| compound | symmetry | case | functional | remark | result |
|---|---|---|---|---|---|
| LiCa₂TcH₆ | Fm3̄m | neutral hydrogen vacancy defect, 40-atom host supercell, chemical potentials taken from the elemental phases | SevenNet-l3i5+D3(BJ) (machine-learned potential) | - | E_f 1.0 eV |
| RhPSe | P2₁3 | - | PBEsol | - | cell volume per atom 16 Å^3/atom |
| Hf3Se4Te2 | C2/m | neutral Hf vacancy (next to 6 Se), 27-atom cell, from the pure elements | r²SCAN+rVV10 | doubtful: it includes the strain energy of another functional's geometry | E_f 6.8 eV |
| Zr₂Pd₉Ge | P4/mmm | zirconium-site scandium, 1 out of 4 | TM | doubtful: the average over energy may be far from the value at the Fermi level itself, and can even change the other way | DOS within ~0.4 eV of E_F 0.266 states/eV per atom |